Simulation summary

According to r2SCAN+U, Sr3CrO5 [I4/mcm] has a magnetic moment of 0.0 μB per atom.